Formula; Space group; System; Method; Density of states within about 0.4 eV of the Fermi level [states/eV per atom]
cubic Cu3SbS4; P-43m, no. 215; P-43m configuration; HSE06; 0.122
ZrTi4Se10; P-3m1; -; r²SCAN+D3(BJ); 0.288